DD-PBE0 on HSE06 geometries predicts that a pair made of a silicon-for-hafnium substitution and a zirconium-for-hafnium substitution (Si_Hf–Zr_Hf) in monoclinic HfO2 (space group P2_1/c) (charge +1, spin 1/2, about C1 symmetry, nucleus: Hf with 7 O at 2.05 to 2.23 Å, 2.18 Å from the atom with the most spin) has a ∫(ρ↑ − ρ↓) dV over the atom's Voronoi cell of -0.005 electrons. DD-PBE0 on HSE06 geometries predicts that Pt on Si's site next to interstitial Li in diamond cubic Si (space group Fd-3m) (charge 0, spin 1/2, about C1 symmetry, nucleus: Si with 1 Pt at 2.35 Å, 3 Si at 2.35 to 2.39 Å and 1 Li at 2.66 Å, 2.35 Å from the atom with the most spin) (remark: the ground state is unsure) has a ∫(ρ↑ − ρ↓) dV over the atom's Voronoi cell of 0.120 electrons. r²SCAN on HSE06 geometries predicts that a silver-for-silicon substitution (Ag_Si) in zinc-blende SiC (3C polytype, charge -2, spin 1/2, about C3v symmetry, nucleus: C with 3 Si at 1.80 to 1.81 Å and 1 Ag at 2.15 Å, 3.51 Å from the atom with the most spin, mean of 3 alike) has a ∫(ρ↑ − ρ↓) dV over the atom's Voronoi cell of 0.056 electrons. hybrid DFT (HSE06) gives a pair made of an aluminum-for-hafnium substitution and a tungsten-for-hafnium substitution (Al_Hf–W_Hf) in ordered Hf0.5Zr0.5O2 (space group Pc) (polar orthorhombic phase, Hf and Zr in alternate (001) planes, charge -1, spin 1, about C1 symmetry, nucleus: Hf with 7 O at 2.05 to 2.26 Å, 3.54 Å from the atom with the most spin) a ∫(ρ↑ − ρ↓) dV over the atom's Voronoi cell of 0.003 electrons and a Nd↑ − Nd↓ in the atom's PAW sphere of 0.002 electrons. r²SCAN on HSE06 geometries predicts that a pair made of an aluminum-for-magnesium substitution and a titanium-for-magnesium substitution (Al_Mg–Ti_Mg) in B1 MgO (charge +1, spin 1, about C2v symmetry, nucleus: Ti with 6 O at 2.14 to 2.17 Å, part of the defect and with the most spin) has a ∫(ρ↑ − ρ↓) dV over the atom's Voronoi cell of 1.653 electrons. PBEsol on HSE06 geometries gives Cl on O's site next to Y on Zr's site in monoclinic ZrO2 (space group P21/c) (charge -1, spin 1/2, on the O site with 3 Zr at a mean 2.09 Å, about C1 symmetry, nucleus: Y with 6 O at 2.16 to 2.35 Å and 1 Cl at 2.67 Å, part of the defect, 3.65 Å from the atom with the most spin) a ∫(ρ↑ − ρ↓) dV over the atom's Voronoi cell of 0.003 electrons.